Relaxed structures from a DFT study of the gas-phase abstraction Cu(iPr-amd) + NH2 → Cu(CH3CH(CH3)NC(CH3)NC(CH3)CH3) + NH3; iPr-amd: N,N'-diisopropylacetamidinate

They can include metastable forms and fragments. Learned potentials proposed many of the starting structures.

The products' complex (8 C, 1 Cu, 19 H and 3 N atoms, doublet), relaxed in ωB97X-D3(BJ):
31
pbc="F F F"
Cu -0.179 0.28 -1.299
C -0.821 -0.735 2.697
H -0.817 -1.784 3.018
H -1.82 -0.307 2.88
H -0.1 -0.172 3.309
C -0.458 -0.678 1.227
N -0.227 -1.829 0.648
C 0.352 -1.881 -0.616
H -0.36 -0.61 -3.606
C -0.166 -2.977 -1.514
H -1.267 -2.973 -1.547
H 0.144 -3.975 -1.143
H 0.225 -2.883 -2.543
C 1.853 -1.647 -0.663
H 2.389 -2.51 -0.218
H 2.227 -1.534 -1.696
H 2.137 -0.752 -0.087
N -0.437 0.494 0.562
C -0.566 1.766 1.258
H -1.171 1.642 2.173
C 0.81 2.305 1.665
H 1.333 1.59 2.319
H 0.732 3.269 2.197
H 1.432 2.452 0.766
C -1.299 2.767 0.365
H -1.422 3.741 0.867
H -2.294 2.384 0.089
H -0.728 2.932 -0.565
N 0.004 0.276 -3.264
H 0.982 0.326 -3.534
H -0.488 1.023 -3.744

The reactants' complex (8 C, 1 Cu, 19 H and 3 N atoms, doublet), relaxed in ωB97X-D3(BJ):
31
pbc="F F F"
Cu -0.534 -0.816 2.669
C -1.72 -1.27 -0.085
H -1.809 -1.808 0.87
H -1.71 -2.018 -0.89
H -2.622 -0.65 -0.211
C -0.472 -0.405 -0.122
N 0.126 -0.186 1.111
C 1.309 0.68 1.127
H 1.899 0.465 0.222
C 0.893 2.153 1.088
H 0.285 2.401 1.974
H 1.779 2.807 1.082
H 0.304 2.359 0.184
C 2.149 0.372 2.365
H 3.072 0.973 2.367
H 2.429 -0.692 2.399
H 1.596 0.616 3.29
N 0.023 0.12 -1.18
C -0.589 -0.097 -2.483
H -1.658 -0.369 -2.398
C 0.142 -1.238 -3.197
H 1.213 -0.997 -3.286
H 0.054 -2.18 -2.634
H -0.267 -1.398 -4.208
C -0.502 1.204 -3.28
H -1.026 2.017 -2.754
H 0.551 1.504 -3.4
H -0.952 1.088 -4.279
N -1.176 -1.42 4.212
H -2.02 -1.963 4.33
H -0.765 -1.253 5.12
